- Sr4Cu3Pd [Pm]: DFT (r2SCAN) (remark: doubtful: it includes the strain energy of another functional's geometry) ΔH_mix relative to SrCu (R-3m) and SrPd (R-3m) -37.32 meV per atom